1. Mg2Ni3O8 (C2/m): r2SCAN+U field gradient Vzz (Mg) 1.18 ×10²¹ V/m², field gradient's asymmetry (Mg) 0.99, quadrupole coupling size (Mg) 5.70 MHz, highest NQR line (Mg) 1.51 MHz
2. Ir₇Al (Fm3̄m): r²SCAN field gradient Vzz (Al) 0.00 ×10²¹ V/m²